Computed values

At the DFT (r2SCAN) level, c-BN:Be (F-43m) with Be_B on 3.12% of B sites, 2.7×10²¹ cm⁻³ (periodic array of neutral dopants, at the undoped r2SCAN lattice, no spin-orbit coupling) (remark: the same calculation in HSE06 missed its lab check) shows a calculated hole-induced band gap change in the pristine host (jellium model, equal carrier density) of 0.053 eV, an optical mass of the pristine host at the same hole density with compensating jellium of 0.729 m_0 and an unscreened plasma energy Ep of the host crystal with the same hole density compensated by jellium instead of dopant ions of 2.24 eV.
According to DFT (r2SCAN), ZnTe (F-43m) with Na on 1.56% of the Zn sites (2.8×10²⁰ cm⁻³) (periodic array of neutral dopants, at the undoped r2SCAN+rVV10 lattice, no spin-orbit coupling) (remark: the same calculation in HSE06 missed its lab check) has a calculated hole-induced band gap change in the pristine host (jellium model, equal carrier density) of 0.005 eV, an absorption-edge blueshift for the pristine host with as many holes and a uniform compensating background of 0.203 eV, an optical mass of the pristine host at the same hole density with compensating jellium of 0.510 m_0 and an unscreened plasma energy Ep of the host crystal with the same hole density compensated by jellium instead of dopant ions of 0.867 eV.
At the DFT (r2SCAN) level, iodine-doped P6₃mc ZnO with 1.39% substitution on the oxygen sublattice (5.9×10²⁰ dopant atoms/cm³) (periodic array of neutral dopants, at the undoped r2SCAN lattice, no spin-orbit coupling) (remark: the same calculation in HSE06 missed its lab check) shows a calculated band gap change of the undoped host at the same electron concentration in a jellium background of -0.012 eV, an optical band gap widening (undoped host, same electron concentration, jellium background) of 0.947 eV, a conductivity effective mass of the undoped host with an equal electron concentration in jellium of 0.395 m_0 and an intraband plasma frequency of the pure host at equal electron doping with a homogeneous neutralizing background of 1.43 eV.
According to TASK on r2SCAN geometries, BAs (F-43m) with Mg on 1.56% of the B sites (5.7×10²⁰ cm⁻³) (periodic array of neutral dopants, at the undoped r2SCAN lattice, no spin-orbit coupling) (remark: the same calculation in HSE06 missed its lab check) has a calculated hole-induced band gap change in the pristine host (jellium model, equal carrier density) of 0.010 eV, an optical mass of the pristine host at the same hole density with compensating jellium of 0.292 m_0 and an unscreened plasma energy Ep of the host crystal with the same hole density compensated by jellium instead of dopant ions of 1.64 eV.
According to HSE06 on r2SCAN geometries, cubic diamond (Fd-3m) with 0.781% substitution of C by Sb (dopant density 1.4×10²¹ cm⁻³) (periodic array of neutral dopants, at the undoped r2SCAN lattice, no spin-orbit coupling) (remark: this method missed its lab check) has a calculated band gap change of the undoped host at the same electron concentration in a jellium background of -0.038 eV, a conductivity effective mass of the undoped host with an equal electron concentration in jellium of 0.399 m_0 and an intraband plasma frequency of the pure host at equal electron doping with a homogeneous neutralizing background of 2.19 eV.
According to HSE06 on r2SCAN geometries, BP (F-43m) with 3.12% of the B atoms replaced by C (1.3×10²¹ cm⁻³) (periodic array of neutral dopants, at the undoped r2SCAN lattice, no spin-orbit coupling) (remark: this method missed its lab check) has a calculated band gap change of the undoped host at the same electron concentration in a jellium background of -0.033 eV, a conductivity effective mass of the undoped host with an equal electron concentration in jellium of 0.407 m_0 and an intraband plasma frequency of the pure host at equal electron doping with a homogeneous neutralizing background of 2.13 eV.
At the TASK on r2SCAN geometries level, ZnSe (F-43m) with 6.25% of the Zn atoms replaced by Al (1.4×10²¹ cm⁻³) (periodic array of neutral dopants, at the undoped r2SCAN lattice, no spin-orbit coupling) (remark: the same calculation in HSE06 missed its lab check) shows a calculated band gap change of the undoped host at the same electron concentration in a jellium background of -0.075 eV.
According to LAK on r2SCAN geometries, GaSb (F-43m) at a substitutional Se doping level of 5.5×10²⁰ cm⁻³ (Sb-site dopant fraction x = 3.12%) (periodic array of neutral dopants, at the undoped r2SCAN+rVV10 lattice, no spin-orbit coupling) (remark: the same calculation in HSE06 missed its lab check) has a calculated band gap change of the undoped host at the same electron concentration in a jellium background of -0.005 eV.
At the TASK on r2SCAN geometries level, SiGe (F-43m) at a substitutional V doping level of 3.7×10²⁰ cm⁻³ (Si-site dopant fraction x = 1.56%) (ordered alloy, periodic array of neutral dopants, at the undoped r2SCAN lattice, no spin-orbit coupling) (remark: the same calculation in HSE06 missed its lab check) shows a calculated hole-induced band gap change in the pristine host (jellium model, equal carrier density) of 0.009 eV, an optical mass of the pristine host at the same hole density with compensating jellium of 0.273 m_0 and an unscreened plasma energy Ep of the host crystal with the same hole density compensated by jellium instead of dopant ions of 1.36 eV.
According to TASK on r2SCAN geometries, silicon-doped P6₃mc InN with 2.78% substitution on the indium sublattice (8.9×10²⁰ dopant atoms/cm³) (periodic array of neutral dopants, at the undoped r2SCAN lattice, no spin-orbit coupling) (remark: the same calculation in HSE06 missed its lab check) has a calculated band gap change of the undoped host at the same electron concentration in a jellium background of -0.047 eV, an optical band gap widening (undoped host, same electron concentration, jellium background) of 1.662 eV, a conductivity effective mass of the undoped host with an equal electron concentration in jellium of 0.391 m_0 and an intraband plasma frequency of the pure host at equal electron doping with a homogeneous neutralizing background of 1.77 eV.
According to r2SCAN on r2SCAN+rVV10 geometries, 2H-MoTe2 (P63/mmc) with Sb on 2.08% of the Te sites (5.4×10²⁰ cm⁻³) (bulk layered crystal, periodic array of neutral dopants, at the undoped r2SCAN+rVV10 lattice, no spin-orbit coupling) (remark: the same calculation in HSE06 missed its lab check) has a calculated hole-induced band gap change in the pristine host (jellium model, equal carrier density) of 0.005 eV.
According to HSE06 on r2SCAN geometries, AlAs (F-43m) at a substitutional Te doping level of 6.8×10²⁰ cm⁻³ (As-site dopant fraction x = 3.12%) (periodic array of neutral dopants, at the undoped r2SCAN lattice, no spin-orbit coupling) (remark: this method missed its lab check) has a calculated band gap change of the undoped host at the same electron concentration in a jellium background of -0.037 eV, a conductivity effective mass of the undoped host with an equal electron concentration in jellium of 0.393 m_0 and an intraband plasma frequency of the pure host at equal electron doping with a homogeneous neutralizing background of 1.55 eV.